formula; symmetry; method; result
BeFrCl3; C2/m; r2SCAN+rVV10; effective mass of electrons 0.39 m_0
Cr3Mo2V4; P-3m1; r²SCAN; "ρλ along the worst axis 12.7 ×10⁻¹⁶ Ω m²; spin polarisation of the current -1 %"